First-principles data

Q: What does HSE give for CsRbCd₂Sb₂ in C2/m?
A: The computed band gap is 0.78 eV.

Q: What does GGA-PBEsol give for the La₃Cu(110) surface in P4/mmm (10.3 Å film)?
A: The computed band gap is 0.00 eV.

Task: estimate the HSE result for the (110) surface of CoCu3Al4 in P4/mmm (8.2 Å film).
Answer: computed band gap 0.00 eV

Q: What does HSE give for the TiPd₂Sn(100) surface in I4/mmm (4.3 Å film)?
A: The computed band gap is 0.00 eV.

Task: estimate the HSE result for the Sn₅SSe₄(100) surface in I4/mmm (4.2 Å film).
Answer: computed band gap 1.78 eV

Task: estimate the HSE result for SrZnSi in P6₃/mmc.
Answer: computed band gap 0.00 eV

Q: What does HSEsol give for the Hf₂NbAl(010) surface in Cmcm (14.8 Å film)?
A: The computed band gap is 0.00 eV.

Q: What does r²SCAN give for KTl in P63/mmc?
A: The computed band gap is 0.00 eV.